Formula & Symmetry & System & Method & Tensile surface stress averaged over directions [N/m] \\
\hline
samsonite (Ag$_4$MnS$_6$Sb$_2$) & - & (001)-oriented surface, S-terminated, with Sb beneath & r2SCAN & 0.2 \\
BaGe$_3$ (0001) & P6$_3$/mmc & BaGe$_3$-terminated, with BaGe$_3$ beneath & r2SCAN & -0.4 \\
Zn2Ge3O8 & C2/m & (100) surface, ending in Zn over 4 O & r2SCAN & -2.3 \\
Sc$_2$Se$_2$Te (011) & Immm & Se-terminated, with Sc beneath & r2SCAN+rVV10 & 0.3 \\
half-Heusler HfRhSb (100) & F$\bar{4}$3m & terminated by a half-occupied layer of Rh, with HfSb beneath & r2SCAN & 1.5 \\
Zr5S8 & R-3m & (0001) surface, ending in half a plane of Zr over 3 S & r2SCAN & -0.6 \\
Fe2MnAl & I4mm & (112) surface, ending in Fe2MnAl over Fe2MnAl & r2SCAN & 1.2 \\
Nb4MoSb4 & I4/m & (100) surface, ending in Sb over Nb & r2SCAN & 1.0 \\
AlB2-type YB2 & P6/mmm & (10-10) surface, ending in half a plane of Y over B & r2SCAN & 1.6 \\
Ca$_6$FeN$_5$ (10$\bar{1}$2) & P6$_3$/mcm & Ca-terminated, with N, Ca, N, Ca and N beneath & r2SCAN & 0.7 \\
Bi$_6$CaLa (001) & P4/mmm & terminated by a half-occupied layer of CaBi, with 2 Bi beneath & r2SCAN+rVV10 & 0.3 \\
GeInTe$_3$ (10$\bar{1}$4) & R$\bar{3}$ & Te-terminated, with InTe and Ge beneath & r2SCAN+rVV10 & 0.3 \\
As$_3$Sc$_4$Te (0001) & P6$_3$/mmc & terminated by a half-occupied layer of Te, with Sc beneath & r2SCAN & 0.3 \\
C$_{18}$H$_{30}$CdN$_4$O$_6$S$_2$ (110) & P$\bar{1}$ & terminated by H (out of C$_3$H), with H, H (out of CNH), C (out of CH), H, a half-occupied layer of H, H (out of CH), CN (out of CNH), CH, 2 H, OH$_3$, 3 C (out of C$_3$H) and C beneath & r2SCAN+rVV10 & 0.2 \\
Zr5Sn3P & P63/mcm & (10-11) surface, ending in half a plane of Zr2P over ZrSn & r2SCAN & 1.3 \\
SrRu2Zn2B & P4/mmm & (101) surface, ending in half a plane of RuB over Zn & r2SCAN & 1.1 \\
Rb2C6O4Br2·2H2O & P21/c & (11-1) surface, ending in Br (out of BrH) over half a plane of Rb2O2, H (out of BrH) and OH & r2SCAN+rVV10 & 0.0 \\
HgIn (01$\bar{1}$2) & R$\bar{3}$m & HgIn-terminated, with HgIn beneath & r2SCAN & 0.8 \\
AsKZn (11$\bar{2}$0) & P6$_3$/mmc & terminated by a half-occupied layer of AsKZn, with AsKZn beneath & r2SCAN+rVV10 & -0.3 \\
C$_2$PtU$_2$ (110) & I4/mmm & C2PtU2-terminated, with C2PtU2 beneath & r2SCAN & 1.7 \\
CuLa$_3$N$_3$ (110) & P4/mmm & CuLa3N3-terminated, with CuLa3N3 beneath & r2SCAN & 1.4 \\
2H-AgFeO$_2$ (11$\bar{2}$0) & P6$_3$/mmc & AgFeO$_2$-terminated, with AgFeO$_2$ beneath & r2SCAN+U & 0.7 \\
2H-GaSb (21$\bar{3}$0) & - & GaSb-terminated, with GaSb beneath & r2SCAN+rVV10 & 0.4 \\
Ba3AlO & Pm-3m & (111) surface, ending in half a plane of O over Ba3Al & r2SCAN+rVV10 & -0.2 \\